crystal & symmetry & case & theory & remark & EA [eV] \\
\hline
In₂S₂Se & - & sheet & HISS & - & 5.83 \\
Li₂CaBr₄ & C2/m & (110) surface, thickness t = 8.1 Å & PBEsol+D3(BJ) & - & 2.41 \\
KAgSe & P4/nmm & (100) surface, thickness t = 4.4 Å & TM & - & 1.95 \\
SrAl₂Ge₂O₈ & P3̄ & (112̄0) surface, thickness t = 8.0 Å & r²SCAN+D3(BJ)-ATM & - & 3.73 \\
Li₂SrAsH & Cmcm & (100) surface, thickness t = 6.3 Å & r²SCAN+SOC & - & 2.28 \\
magnesium boron nitride (Mg₃BN₃) & P4/mmm & (110) surface, thickness t = 4.4 Å & DFT (r2SCAN) & - & 2.91 \\
Cu2ZrS3 & - & sheet & mTASK & - & 3.98 \\
Cd3Zn2SSe4 & R3m & (11-20) surface, 8.3 Å film & optPBE-vdW & - & 4.43 \\
SrSnS₂ & Pmn2₁ & (100) surface, thickness t = 10.4 Å & HLE17 & - & 3.82 \\
germanium monoxide (GeO) & - & sheet & DFT (PBEsol) & - & 3.04 \\
potassium tetraiodoaurate (KAuI₄) & P2₁/c & (001) surface, thickness t = 6.8 Å & HISS & - & 4.73 \\
FrCuO & Cmcm & (100) surface, thickness t = 15.2 Å & HISS+SOC & - & 1.39 \\
cadmium germanium nitride (CdGeN₂) & - & (010) film, slab thickness of about 14 Å, indexed in the ordered cell, Cd atoms nearest the surface replaced with Hg & HISS & - & 4.16 \\
Sb₆S₄Te₅ & Cm & sheet, 1L nanosheet & DFT (LDA) & doubtful & 4.59 \\
Ba₂Cu₂HfS₅ & C2/m & (010) surface, thickness t = 3.9 Å & DFT (PBEsol) & - & 2.83 \\
BiRhO₃ & Pnma & (001) surface, thickness t = 5.3 Å & hybrid DFT (HSE06) & - & 3.28 \\
MgCd₂ZnS₄ & R3m & (112̄0) surface, thickness t = 10.0 Å & DFT (r2SCAN) & - & 3.80 \\
CsMgTlTe₂ & C2/m & (010) surface, thickness t = 7.0 Å & DFT (r2SCAN) & - & 2.15 \\
ZnBi₂O₄ & C2/m & (010) surface, thickness t = 8.5 Å & HSE12s+SOC & - & 2.95 \\
ScTeI & Pmmn & sheet, 1L nanosheet & HSE06+D3 & - & 4.04 \\
Bi₂Sb₂S₃Te₃ & - & sheet & DFT (LDA) & - & 4.97 \\
strontium pyrovanadate (Sr₂V₂O₇) & - & (110) film, slab thickness of about 12 Å, surface indexed in the ordered cell & hybrid DFT (HSE06) & - & 2.21 \\
CsNa₂Bi & P3̄m1 & (0001) surface, thickness t = 11.4 Å & r²SCAN+SOC & - & 1.36 \\
Al₂SSe₂ & Imm2 & (100) surface, thickness t = 11.4 Å & SCAN & - & 3.72 \\
Li₄IrO₄ & I4/m & (110) surface, thickness t = 10.1 Å & DFT (r2SCAN) & not the ground state & 3.44 \\
Cs₂AuH₅ & I4mm & (100) surface, thickness t = 6.2 Å & WC & - & 1.16 \\
Sn4GeTe5 & I4 & (100) surface, 14.7 Å film & DFT (r2SCAN) & - & 3.74 \\
ordered GeS₀.₅Te₀.₅ & P2₁/m & (100) surface, thickness t = 17.3 Å & HSEsol+SOC & - & 3.50 \\
Li₂BaSiTe₄ & I4̄2m & (100) surface, thickness t = 3.7 Å & HSEsol & - & 3.44 \\
GaSF & - & neutral Ga vacancy in a sheet, 48-atom cell & hybrid DFT (HSE06) & doubtful & 5.87 \\
Sn2O3 & R-3 & sheet, 2 layers & optB86b-vdW & - & 2.72 \\
Al₃PAs₂ & Imm2 & (010) surface, thickness t = 11.9 Å & DFT (PBEsol) & - & 4.45 \\